Calculated properties

At the optB88-vdW//rev-vdW-DF2 level, atomic Ni adsorbed on Al/Ni-terminated NiAl(110) precovered with 6.4 Al(CH3) per nm² (in-plane cell area 0.94 nm²) (remark: the same calculation in rev-vdW-DF2 missed its lab check on clean surfaces) shows a formation energy (against Ni(s)) of -0.54 eV and a change in adsorption energy from the clean surface (positive if weaker) of -1.46 eV. According to hybrid DFT (HSE06), N vacancy close to the GaN(0001)/Al2O3 interface (1.5 Å into the GaN from interface 1, the Ga face, (0001), of GaN against Al2O3, at a site bonded to 4 Ga, Fermi level at the VBM of GaN, against N2 molecules) (remark: one site in one model; not converged with the cell's size; not checked against measurements) has a formation energy (charge -2) of 10.87 eV and a formation energy (charge -3) of 14.93 eV. At the optB86b-vdW on r2SCAN geometries level, the neutral Nb vacancy in hexagonal NbN [P-6m2] (chemical potentials bounded by the elemental phases or spontaneous vacancy formation, competing compounds not considered) (remark: not checked against measurements) shows a formation energy (Nb-rich) of 3.71 eV and a formation energy (N-rich) of 1.04 eV. At the DFT (r2SCAN) level, near-interface O vacancy in Al2O3/Ge(001) (3.4 Å into the amorphous Al2O3 from interface 2, the lower (001) face of Ge against Al2O3, at a site bonded to 3 Al, Fermi level at the VBM of Ge, against O2 molecules) (remark: one site in one model; a nearby site is lower; a lower state of another sort isn't counted; includes a wider rearrangement of the stack; not converged with the cell's size; a lower structure may be missing; not checked against measurements) shows a formation energy (charge +2) of 5.14 eV. At the HISS level, substitutional N at the O site in low-density amorphous InGaZnO4 (ρ = 5.24 g/cm³) (O site originally coordinated by two Ga (1.86, 1.88 Å) and one Zn (2.04 Å), Fermi level at the CBM, referenced to ½N2 and ½O2) (remark: a learned potential made the glass; not checked against measurements, and a related check on crystals missed; a single hole may be bound too weakly; one site in one model) shows a formation energy (charge 0) of 4.42 eV. At the r2SCAN+rVV10//rev-vdW-DF2 level, SiF adsorbed on Si-terminated IrSi(011) (axes b < a < c) (remark: the same calculation in rev-vdW-DF2 missed its lab check) shows a formation energy (against HF(g), SiH4(g) and H2(g)) of -2.27 eV. According to r2SCAN+rVV10//rev-vdW-DF2, cyclo[C(CHC)CHCHCHCH] adsorbed on Ru(0001) precovered with 3.9 O per nm² (in-plane cell area 1.02 nm²) (remark: the same calculation in rev-vdW-DF2 missed its lab check on clean surfaces; the layer rearranges into a higher form than its reference, and a lower one may exist) has a formation energy (against CH4(g) and H2(g)) of 7.11 eV and a change in adsorption energy from the clean surface (positive if weaker) of 0.82 eV. According to optB88-vdW//rev-vdW-DF2, RhF adsorbed on Al/Rh-terminated RhAl(110) (remark: the same calculation in rev-vdW-DF2 missed its lab check) has a formation energy (against Rh(s), HF(g) and H2(g)) of 0.60 eV. At the DFT (r2SCAN) level, interstitial molecular O2 in amorphous In-Ga-Zn-O with In:Ga:Zn of 3:1:1 (at a void-edge site hosting molecular O2 (S = 1) at q = 0, neither O coordinated to a metal, EF = EC, O2 gas reference) (remark: a learned potential made the glass; not checked against measurements, and a related check on crystals missed; without dispersion; one site in one model) shows a formation energy (charge 0) of 0.01 eV, a formation energy (charge -1) of -0.28 eV and a formation energy (charge -2) of -0.11 eV. At the rev-vdW-DF2 level, CH adsorbed on the Mo/N-terminated (001) surface of β-Mo2N (remark: this method missed its lab check) shows a formation energy (against CH4(g) and H2(g)) of 0.33 eV. According to optB88-vdW//rev-vdW-DF2, the SiCl(CH3)2 adsorbate on Ir(111) (remark: the same calculation in rev-vdW-DF2 missed its lab check) has a formation energy (against CH4(g), SiH4(g), HCl(g) and H2(g)) of -2.31 eV. At the HSE06 (relaxed in HSE06) level, absorbed moisture (a single H2O, molecular or as two -OH groups) in amorphous indium-gallium-zinc oxide with a metal atom ratio of 2:1:3 (mean over sites beside voids, Fermi level at the conduction band minimum, against water vapour) (remark: a learned potential made the glass; not checked against measurements, and a related check on crystals missed; without dispersion) shows a formation energy (charge 0, as two hydroxyls) of -0.95 eV and a formation energy (charge 0, as a whole molecule) of -0.16 eV. According to RPBE//rev-vdW-DF2, C2 adsorbed on Rh(111) with an O precoverage of 7.9 nm⁻² (in-plane cell area 1.01 nm²) (remark: the same calculation in rev-vdW-DF2 missed its lab check on clean surfaces; the layer rearranges into a higher form than its reference, and a lower one may exist; the search may have missed a lower arrangement of the layer) has a formation energy (against CH4(g) and H2(g)) of 6.07 eV and a change in adsorption energy from the clean surface (positive if weaker) of 1.90 eV. According to HSE06 (relaxed in HSE06), nitrogen substituting for oxygen in amorphous indium gallium oxide with In:Ga = 3:1 (oxygen position formerly bound to gallium (1.91 Å) and indium (2.20, 2.21, 2.33 Å), electron chemical potential at the CBM, atomic references ½N2 and ½O2) (remark: a learned potential made the glass; not checked against measurements, and a related check on crystals missed; one site in one model) has a formation energy (charge +1) of 5.03 eV, a formation energy (charge 0) of 4.97 eV and a formation energy (charge -1) of 3.65 eV. According to HISS, F on O's site in amorphous In-Ga-Zn oxide (In:Ga:Zn = 2:1:2) (at an O site originally bonded to Ga at 1.94 Å, Zn at 1.98 Å, Zn at 1.99 Å, In at 2.22 Å, Fermi level at the conduction band minimum, against ½F2 and ½O2) (remark: a learned potential made the glass; not checked against measurements; one site in one model; in a larger cell the conduction band may take its electrons) has a formation energy (charge -1) of 1.66 eV. At the hybrid DFT (HSE06) level, fluorine substituting for oxygen in amorphous indium gallium oxide with In:Ga = 1:1 (O site, pre-defect bonds to In of 2.05/2.06/2.09 Å, EF = EC, vs. ½F2 and ½O2) (remark: a learned potential made the glass; not checked against measurements; one site in one model) shows a formation energy (charge +1) of -0.78 eV.